First-principles data

Formula; Symmetry; Functional; Surface energy σ [J/m2]
Mn₂Co₃Ga(11-20) surface; No. 164; DFT (r2SCAN); 2.18